r2SCAN with HSE06 band edges gives tetragonal K<sub>2</sub>UO<sub>4</sub> (potassium uranate) [I4/mmm, no. 139] (remark: only lower bounds) a Fermi-level limit for hole doping measured upward from the top of the valence band of 0.68 eV and an n-type doping limit below the CBM of -0.54 eV. r2SCAN with HSE06 band edges predicts that monoclinic CaBi<sub>2</sub>O<sub>4</sub> (calcium bismuth oxide) [C2/c, no. 15] has a Fermi-level limit for hole doping measured upward from the top of the valence band of 1.40 eV and an n-type doping limit below the CBM of 0.51 eV. r2SCAN+rVV10 with HSE06 band edges gives monoclinic Mg<sub>2</sub>CdSe<sub>3</sub> (magnesium cadmium selenide) [Cc, no. 9] a Fermi-level limit for hole doping measured upward from the top of the valence band of 0.23 eV and an n-type doping limit below the CBM of -0.32 eV. r2SCAN with HSE06 band edges predicts that pyrochlore thulium titanate has a Fermi-level limit for hole doping measured upward from the top of the valence band of 1.57 eV and an n-type doping limit below the CBM of 0.80 eV. r2SCAN with HSE06 band edges predicts that rhombohedral CaGa<sub>2</sub>As<sub>2</sub> (calcium gallium arsenide) [R-3m, no. 166] has a Fermi-level limit for hole doping measured upward from the top of the valence band of -1.61 eV and an n-type doping limit below the CBM of 0.27 eV. r2SCAN with HSE06 band edges gives monoclinic AuGaS<sub>2</sub> (gold gallium sulfide) [Cc, no. 9] a Fermi-level limit for hole doping measured upward from the top of the valence band of -0.61 eV and an n-type doping limit below the CBM of 1.20 eV. r2SCAN+rVV10 with HSE06 band edges gives AgMg2AlSe4 [I-42m] a Fermi-level limit for hole doping measured upward from the top of the valence band of 0.73 eV and an n-type doping limit below the CBM of 0.90 eV. r2SCAN with HSE06 band edges gives hexagonal NaBaPdH<sub>3</sub> (sodium barium palladium hydride) [P6<sub>3</sub>/mmc, no. 194] a Fermi-level limit for hole doping measured upward from the top of the valence band of 0.75 eV and an n-type doping limit below the CBM of 0.32 eV. r2SCAN with HSE06 band edges predicts that β-SbO2 [C2/c] (remark: only lower bounds) has a Fermi-level limit for hole doping measured upward from the top of the valence band of 0.47 eV and an n-type doping limit below the CBM of 0.41 eV. r2SCAN with HSE06 band edges predicts that orthorhombic arsenic(V) oxide (remark: only lower bounds) has a Fermi-level limit for hole doping measured upward from the top of the valence band of 1.47 eV and an n-type doping limit below the CBM of -1.05 eV. r2SCAN with HSE06 band edges gives Hf3GeO8 [P-43m] a Fermi-level limit for hole doping measured upward from the top of the valence band of 1.41 eV and an n-type doping limit below the CBM of 1.74 eV. r2SCAN with HSE06 band edges predicts that tetragonal SrCu<sub>2</sub>O<sub>4</sub> (strontium copper oxide) [I4<sub>1</sub>/a, no. 88] has a Fermi-level limit for hole doping measured upward from the top of the valence band of 0.69 eV and an n-type doping limit below the CBM of -1.54 eV.